Calculated properties

crystal & space group & case & theory & DOS near E_F (about ±0.4 eV) [states/eV per atom] & energy relative to the P-3m1 ordering with 33% unlike pairs [meV atom⁻¹] \\
\hline
Al3As2Sb & P-3m1, #164 & ordered P3m1 structure with 17% unlike-atom pairs & DFT (PBEsol) & 0.330 & 8.026 \\